First-principles data

* triclinic ordered Ba₂ZnAs₀.₅P₁.₅ in P1: DFT (PBEsol) (remark: doubtful: the gap is so narrow that the bands may be crossed or inverted) calculated band gap 0.13 eV